According to r2SCAN+rVV10, the reaction O-H* + O-AlEt2* → (O)2AlEt* + C2H6 (later ligand exchange; following O-H* + AlEt3 → O-AlEt2* + C2H6; the grafted Al is bonded to one O and one OH of the surface) on amorphous SiO2 with 4.1×10¹⁴ OH/cm² (surface supercell of 1.45 nm²) (remark: not checked against measurements; one patch of a glass that a learned potential made) has a reaction energy including product desorption of -0.65 eV, a ΔEr to the adsorbed product state, prior to desorption of -1.16 eV and a desorption energy of the gaseous product of 0.51 eV.
According to rev-vdW-DF2, CH3NH* dissociation into CH3* and NH* on Ru(0001) (remark: not checked against measurements) has a reaction energy for separately adsorbed reactants and products of -0.92 eV.
At the rev-vdW-DF2 level, CHCHCCCHC* dissociation into CHCHC* and CCHC* on Ir(211) (remark: not checked against measurements) shows a reaction energy for separately adsorbed reactants and products of -0.46 eV.
According to HSE06-D3(BJ)//r2SCAN+rVV10, the reaction O-H* + hexyne → O-(hexyne·H)* (hexyne = 3-hexyne) on amorphous TiO2 with 4.1 OH per 100 Å² of surface (supercell area of 1.46 nm²) (remark: not checked against measurements; one patch of a glass that a learned potential made) has an E(adsorbed products) − E(separated reactants) of -1.47 eV.
At the r2SCAN on r2SCAN+rVV10 geometries level, the reaction Si-O + NH3 → Si-NH2 + H-O of one molecule with one Si-O bond in amorphous Si28B6P4O75 (BPSG, 3 B : 2 P : 14 Si) (site selected as typical, Si–O distance 1.64 Å, first shell of 4 O for the attacked Si and 2 Si for the leaving O, Si–O–Si = 128°) (remark: the same calculation in r2SCAN+rVV10 missed its lab check on reaction energies; the glass is a bond-switching model) shows a reaction energy relative to the gas-phase molecule and the pristine glass (negative = exothermic) of 0.97 eV.
According to RPBE//r2SCAN+rVV10, the reaction SiCl2(g) → SiCl2* (addition to dangling bonds; one Si atom bonds to the bare site) at a bare Si atom at a step's edge on 4H-SiC(000-1) with single-bilayer steps and hydrogen passivation everywhere but the reaction site (H bonded to a neighbouring Si, A = 2.62 nm² per cell) (remark: not checked against measurements) has an E_rxn (product vs. separated reactants) of -1.03 eV.
According to r2SCAN+rVV10//rev-vdW-DF2, the reaction Ni(Me-amd)* → Ni* + Me-amd* on Al/Ni-terminated NiAl(110) precovered with 12.8 Al per nm² (0.94 nm² cell, Me-amd: N,N'-dimethylacetamidinate) (remark: this method puts whole depositions too far uphill) has a reaction energy for separately adsorbed reactants and products of -0.48 eV.
At the r2SCAN+rVV10//rev-vdW-DF2 level, the reaction SiF3* → SiF2* + F* on Si/Ti-terminated C54-TiSi2(131) (axes a < b < c) (remark: not checked against measurements) shows a reaction energy for separately adsorbed reactants and products of -0.36 eV.
At the rev-vdW-DF2 level, CCCCHO* dissociation to CCCCO* + H* at the (110) surface of molybdenum (remark: not checked against measurements) shows a reaction energy for separately adsorbed reactants and products of 0.35 eV.
At the RPBE//r2SCAN+rVV10 level, the etch step HF(g) → F (on 1 Ti) + H (on 1 N) (HF splitting its H-F bond, starting over Ti and N) on bare TiN(100) surface (cell area 1.16 nm²) (remark: not checked against measurements) shows a product energy with respect to the separated reactants of -0.73 eV.
According to rev-vdW-DF2, the reaction cyclo[C(CCH2)CHCHCHCH]* → cyclo[C(C)CHCHCHCH]* + CH2* on Ni-terminated δ-Ni2Si(100) (axes b < a < c) (remark: not checked against measurements) has a reaction energy for separately adsorbed reactants and products of 0.80 eV.
At the r2SCAN+rVV10 level, the reaction [C2H6N]* + HfCl4 → Cl* + [C2H6N]HfCl3* at a full inhibitor layer of (dimethylamino)trimethylsilane (bound by SiMe3(NMe2) → SiC3H9* + C2H6N*; 0.8 per nm²) on clean amorphous HfO2 (supercell area of 1.19 nm²) (remark: not checked against measurements; in the adsorbed product the ligand only bridges to the surface; one patch of a glass that a learned potential made; other bonds change too) shows an E(adsorbed products) − E(separated reactants) of -3.66 eV.